Computed values

An ordered monolayer of the carboxylic acid C12H24O2 (R-COOH → RCOO* + ½ H2, R = undecyl) on unmodified molybdenum (110) (4.77 molecules per nm², 1 per cell) was studied in rev-vdW-DF2 (remark: not checked against measurements; a carboxylate has bent over, and binds through its carbon too), where its energy change per molecule on reaction of the gas with the uncoated surface (negative if energy is released) equals -3.16 eV and its ΔE_rxn per unit area (vs uncoated surface + gas, negative if exothermic) equals -15.0 eV/nm².
An O atom (neighbours Ga at 1.82 Å (which has 3 O), Zn at 2.01 Å (4 O), In at 2.06 Å (6 O); 2.92 Å from the defect) at an O vacancy (charge +1; the missing O was bonded to 1 Ga and 2 Zn; nearest metals Ga at 1.8 Å, Zn at 2.0 Å, Zn at 2.2 Å, Zn at 3.0 Å and Ga at 3.6 Å) in low-density a-InGaZnO4 model with ρ = 5.24 g·cm⁻³ was studied in HSE06 on r²SCAN geometries (remark: a learned potential made the glass; this form is never the stable one in HSE06), where its spin-up minus spin-down s-electron count in the atomic PAW sphere equals 0.007 electrons and its α minus β p-electron population in the atom's PAW sphere equals 0.092 electrons.
an unsupported 6-cation-layer ZrO2 (001) slab cleaved from the monoclinic P21/c phase (at -3% biaxial strain, bare) was studied in one-shot HSE06 on r²SCAN+rVV10 orbitals and geometries (remark: not checked against measurements; the k-mesh can miss a band edge), where its mean electron affinity χ of the two faces, referenced to the bulk conduction band minimum equals 3.03 eV.
an isolated pair of neutral N and Lu atoms (lowest electronic state found) was studied in scalar-relativistic r²SCAN, where its relative energy E_rel of the second-lowest vs. the lowest electronic configuration found at 0.2 Å equals 0.10 eV, its relative energy E_rel of the second-lowest vs. the lowest electronic configuration found at 0.25 Å equals 0.87 eV, its relative energy E_rel of the second-lowest vs. the lowest electronic configuration found at 0.3 Å equals 0.92 eV, its relative energy E_rel of the second-lowest vs. the lowest electronic configuration found at 0.35 Å equals 0.85 eV, its relative energy E_rel of the second-lowest vs. the lowest electronic configuration found at 0.4 Å equals 0.76 eV and its relative energy E_rel of the second-lowest vs. the lowest electronic configuration found at 0.45 Å equals 0.68 eV.
gas-phase ReOF2 fragmenting into ReOF and atomic fluorine was studied in CCSD(T)//ωB97X-D3(BJ) (remark: not checked against measurements; some of this molecule's thresholds have a large triples correction), where its bond cleavage energy at 0 K equals 5.41 eV.
A surface Ru atom (bonded to 2 H and 9 Ru; level with the adsorbate-free surface's top heavy atom) beside the adsorbed product of the step SiH2Cl* → SiH2* + Cl* (earlier: SiH2Cl2 dissociates at its bond to Cl) on bare Ru(0001) (coverage 0.99 per nm²) was studied in r²SCAN+rVV10 (remark: two H had left the Si atom beforehand, which the equation doesn't show; the product may have lower forms), where its minimum Ru–H bond length equals 1.84 Å, its max. Ru-H bond distance equals 1.88 Å, its shortest Ru–Ru bond length equals 2.59 Å and its longest Ru–Ru bond length equals 2.74 Å.
Within HSE06 ΔSCF on r²SCAN+rVV10 geometries, an O atom (bonded to C and Si) of intact adsorbed Si(nPr)(OMe)3 on dried amorphous SiO2, with strained, exposed Si and 1.4 free OH per nm² (coverage 0.69 per nm²) (remark: its lab check passed, but had no case like this; one small patch, and a learned potential made the glass; the surface is metastable, as it has a lower form) is found to have a BE(O 1s) relative to E_vac of the surface prior to adsorption (single-line experimental calibration) of 538.44 eV and an O 1s BE shift from the substrate signal of 0.28 eV.
the HF + Si(OSiH3)4 reaction yielding SiF(OSiH3)3 + SiH3(OH) in water (undissociated molecules at 1 mol/L in pure water, no explicit solvent) was studied in DLPNO-CCSD(T)/CBS//B3LYP-D4 plus ωB97M-V/SMD solvation (remark: checked against only a few measurements; the continuum hydrates HF too weakly), where its reaction free energy at 25 °C equals -23.9 kJ/mol.
Ni randomly substituted for Si in cubic NiSi2 (nickel disilicide) (Fm-3m) (12.1 per 100 lattice sites, or 18% of the Si sites) was studied in PBEsol, where its d_min(Ni–Ni) equals 2.28 Å, its minimum Ni–Si nearest-neighbor distance equals 2.19 Å and its d_min(Si–Si) equals 2.54 Å.
the gas-phase reaction Si(CH3)3(NHSi(CH3)3) + Si(OH)3(Si(OH)3) → Si(CH3)3(Si(OH)3) + Si(CH3)3(NHSi(OH)3) (second reactant: a molecular model of an oxygen vacancy, which is an Si-Si bond; surface modeled: silica) was studied in PBE0-D3(BJ)//ωB97X-D3(BJ) (remark: not checked against measurements), where its enthalpy of the singlet transition state relative to the separated reactants at 298 K equals 105.3 kJ/mol.
A random atom in amorphous 3:2:1 indium-gallium-zinc oxide (defect-free) was studied in r²SCAN ΔSCF (remark: not checked against measurements; a learned potential made the glass), where its mean Ga 2p core-level binding-energy shift over 4 sites (relative to the Ga mean in the defect-free film) equals 0.19 eV, its ΔBE(Ga 2p) relative to the Ga mean in the defect-free film (min of 4 sites) equals -0.03 eV, its maximum ΔEB(Ga 2p) over 4 sites, referenced to the mean for Ga in the defect-free film equals 0.76 eV, its intersite spread in the chemical shift of the Ga 2p photoelectron binding energy (1σ, 4 sites) equals 0.38 eV, its mean In 3d core-level binding-energy shift over 4 sites (relative to the In mean in the defect-free film) equals 0.13 eV and its ΔBE(In 3d) relative to the In mean in the defect-free film (min of 4 sites) equals -0.11 eV.
gaseous Co(O2CH)2⁻ (triplet, rearranged, anion of: bis(formato)cobalt) was studied in ωB97X-D3(BJ), where its zero-point energy correction equals 1.245 eV.
gaseous Re(OH) (name: hydroxorhenium) was studied in ωB97X-D3(BJ), where its zero-point energy correction equals 0.328 eV.
Ga on Si's site next to interstitial Fe in diamond cubic Si (Fd-3m) (charge +1, spin 2, about Cs symmetry, nucleus: Si with 4 Si at 2.36 to 2.40 Å and 1 Fe at 2.89 Å, 2.89 Å from the atom with the most spin, mean of 2 alike) was studied in DD-PBE0 on HSE06 geometries, where its local spin population from Voronoi analysis equals 0.006 electrons.
One CO molecule in hydrogenated amorphous carbon (a-C:H) with 36% H (modelled as C96H54) was studied in PBE0-D3(BJ) on r²SCAN+rVV10 geometries (remark: not checked against measurements; the glass is a bond-switching model; for the intact gas, which may also react with the glass; in some cells a lower path may be missing), where its gas permeation barrier, taken as the maximum insertion energy along the easiest path through the glass with respect to the free gas (median of 5 supercells) equals 1.64 eV and its median diffusion activation energy ED (5 cells, maximum along the most favourable pathway through the glass, measured from the most stable site) equals 1.52 eV.
Within r2SCAN, a monoclinic (P21/c) HfO2 supercell with 12.5 Al atoms per 100 cation sites and 3.12 compensating vacancies per 100 O sites, with the dopants filling consecutive cation planes stacked along [001] of the polar phase (stress-free, Hf28Al4O62 cell) (remark: not checked against measurements) is found to have a shortest pseudocubic lattice parameter of 5.080 Å, a second-longest pseudocubic lattice parameter of 5.117 Å and a maximum pseudocubic lattice parameter of 5.311 Å.